tetragonal Al3Ga2InP6 (P-4m2, #115), at 0.5 GPa | r2SCAN meta-GGA (remark: without LO-TO splitting) | highest zone-center phonon: 471 cm-1